Computed values

## TmCr2Si2 in I4/mmm
r²SCAN results
reflectivity at 450 nm: 40 %
reflectivity at 550 nm: 50 %
reflectivity at 633 nm: 55 %
reflectivity at 650 nm: 54 %

## PbS in Cmcm
r2SCAN+rVV10 results
electron mass parallel to the b-axis: 0.091 m0
me*[001]: 1.1 m0
me*[100]: 3.2 m0
experimental value: PbS (Fm-3m): electron mass 0.16 m_e (300 K, n-type, 1-17e17 cm-3, apparent Faraday mass assuming spherical energy surfaces, Faraday rotation); PbS (halite, Fm-3m): electron mass 0.16 m_e

## SrGa4Al2 in Immm
r²SCAN results
electric field gradient (EFG) Vzz at strontium nuclei: 0.53 ×10²¹ V/m²
EFG asymmetry (Sr): 0.17
absolute value of the nuclear quadrupole coupling constant of strontium: 3.91 MHz
highest Sr NQR frequency: 0.650 MHz
electric field gradient (EFG) Vzz at aluminum nuclei: -3.10 ×10²¹ V/m²
EFG asymmetry (Al): 0.64

## KGeTaS5 in P-1
r²SCAN results
incompressibility: 19 GPa